Calculated properties

## calcium–yttrium neutral-atom pair in isolation, different orbitals for different spins, lowest state found
scalar-relativistic r²SCAN results
net unpaired electron count at an internuclear distance of 2 Å: 3
net unpaired electron count at an internuclear distance of 2.2 Å: 3
net unpaired electron count at an internuclear distance of 2.4 Å: 3

## an isolated pair of neutral Sc and Te atoms, lowest electronic state found, spin-unrestricted
scalar-relativistic r²SCAN results
net unpaired electron count at an internuclear distance of 0.7 Å: 1
net unpaired electron count at an internuclear distance of 0.8 Å: 1
net unpaired electron count at an internuclear distance of 0.9 Å: 1
net unpaired electron count at an internuclear distance of 1 Å: 1
net unpaired electron count at an internuclear distance of 1.1 Å: 3
net unpaired electron count at an internuclear distance of 1.2 Å: 3